Simulation summary

interstitial H in a stack of monoclinic HfO2(010) between TiN(001) electrodes with 3.7 more O per nm², 10.9 Å from the electrode's outer plane at interface 1, in the monoclinic HfO2, 9.4×10¹³ per cm²; r²SCAN (remark: one site in one model); q at E$_{F}$ of the electrode: 1 e; number of electrons donated to the metal gate by the defect, Bader partitioning: 0.58; charge state of the H atom by Bader charge partitioning: 0.59 e; d$_{min}$ of the H atom (bond to O): 0.980 Å
interstitial O in a stack of monoclinic ZrO2(010) between TiN(001) electrodes with 5.5 more O per nm², 10.4 Å from the electrode's outer plane at interface 1, in the monoclinic ZrO2, 9.2×10¹³ per cm²; HSE (remark: one site in one model; the defect moves or rebonds away from this site); q at E$_{F}$ of the electrode: -2 e; number of electrons donated to the metal gate by the defect, Bader partitioning: -0.73; d$_{min}$ of the O atom (bond to Zr): 2.02 Å; charge state of the O atom by Bader charge partitioning: -1.31 e